EAM (force field) predicts that Ni3AlAg2Cu9 (Cm) has an atomic volume of 13 Å³ per atom.

HSE06 gives a neutral Cu-on-Ag antisite defect (site 1 of 3) in Ag3CuIn8 (P422) (24-atom cell) a density of electronic states g(E) within roughly 0.4 eV on either side of the Fermi level of 0.332 states/eV per atom.

r2SCAN+rVV10 gives Zr4MnRh3 (P4/mmm) a density of electronic states g(E) within roughly 0.2 eV on either side of the Fermi level of 0.703 states/eV per atom.

HSE03 gives CaMnIn4Se8 (R3m) a largest local magnetic moment (spin contribution) of 4.497 Bohr magnetons.

HSE06 predicts that the (100) surface plane of Y2RhNiAl (Imm2) (6.2 Å film) (remark: doubtful: it includes the strain energy of another functional's geometry) has a surface energy per unit area of 1.4 J/m^2.

r2SCAN+SOC gives the (10-10) surface plane of Y4Ag2ZnAl (R-3m) (7.3 Å film) an E_vac − E_F of 3.3 eV.

vdW-DF2 predicts that a neutral Si vacancy in Cu2FeSiSe4 (Fmm2) (32-atom cell) (remark: doubtful: the moment doesn't fit the electron count, so bands are partly filled on this k-mesh) has a total spin magnetic moment of the cell of 1.35 Bohr magnetons and a largest local magnetic moment (spin contribution) of 2.973 Bohr magnetons.

HSE06 predicts that a neutral Se-on-Te antisite defect (site 2 of 5) in Be2Zn4SeTe5 (Cm) (36-atom cell, from the pure elements) (remark: doubtful: it includes the strain energy of another functional's geometry) has a formation enthalpy of -0.6 eV.

HSE06 gives a Hg dopant on a Cu site in 2H-ScCuO2 (1 in 8) a calculated maximum gap around the Fermi energy of 1.089 eV, a calculated HOMO-LUMO gap of 0.866 eV, a total spin magnetic moment of the cell of 1 Bohr magnetons and a largest local magnetic moment (spin contribution) of 0.147 Bohr magnetons. Measurements on undoped ScCuO2 (phase not stated) find an optical gap of 3.3 eV.

HSE06 predicts that the (100) surface plane of Sc4FeCo3 (I4/mmm) (4.3 Å film) has a magnetic moment per atom of 0.4 μB per atom.

vdW-DF-cx gives a Zn dopant on a Pd site in FeSi-type PdAl (1 in 16) (remark: doubtful: it includes the strain energy of another functional's geometry) a substitution energy E_sub of 1.3 eV.

HSE06 predicts that the (110) surface plane of Ca2Ag (Pnma) (7.1 Å film) has an E_vac − E_F of 3.0 eV.

PBEsol+DMFT gives a Pd dopant on an In site in B1 InP (1 in 16) a largest screened d-shell local moment in the paramagnetic phase of 0.017 Bohr magnetons and a maximum instantaneous local moment of a d shell of 0.874 Bohr magnetons.

PBEsol gives an In dopant on an Al site (site 2 of 3) in RuCo2Ni3Al6 (P2/m) (16.7% In) a lattice parameter a of 6.411 Å, a unit-cell edge length b of 2.970 Å, a c lattice constant of 8.212 Å, an average bond length at the dopant site (14 nearest neighbors) of 2.767 Å and a relative change in volume per atom of 4.854 %.

LDA predicts that a Ga dopant on a B site in HfB12 (Fm-3m) (2.08% Ga) has a density of electronic states g(E) within roughly 0.4 eV on either side of the Fermi level of 0.117 states/eV per atom.

PBEsol gives a neutral Sr interstitial in SrInBi2 (P4/mmm) (32-atom cell, from the pure elements) a formation enthalpy of -0.1 eV.

BEEF-vdW predicts that the (010) surface of RuNi4 (Immm) (3.5 Å film) has a calculated E_g of 0.0 eV.

HSE06 predicts that the (010) surface plane of ScBi3S6 (P2_1/m) (7.7 Å film) has a valence band maximum below the vacuum level of 5.9 eV.

r²SCAN predicts that Ge substituting for Si (5-fold site) in SrPdSi3 (I4mm) (1 in 27) has a lattice parameter a of 4.307 Å, an average bond length at the dopant site (5 nearest neighbors) of 2.627 Å and a relative change in volume per atom of 0.457 %.

PBEsol predicts that a Pb dopant on an Al site in CsCl-type IrAl (6.25% Pb) has a density of electronic states g(E) within roughly 0.4 eV on either side of the Fermi level of 0.516 states/eV per atom.

PBEsol predicts that a neutral Y-on-Al antisite defect (site 1 of 3) in LaY2Al9 (C2/m) (36-atom cell, from the pure elements) has a formation enthalpy of 1.7 eV.

mBEEF predicts that a neutral missing Se atom in MnHgSe2 (P6_3/mmc) (32-atom cell, from the pure elements) (remark: doubtful: it includes the strain energy of another functional's geometry) has a formation enthalpy of 0.7 eV.

vdW-DF3-opt1 predicts that the (001) surface plane of SrPtH4 (Immm) (7.0 Å film) has an E_vac − E_CBM of 4.2 eV.

MACE-MPA-0 (machine-learned potential) gives ordered AlP0.8As0.2 (Cm) (remark: without LO-TO splitting) a highest phonon wavenumber at q = 0 (without LO–TO splitting) of 433 cm^-1.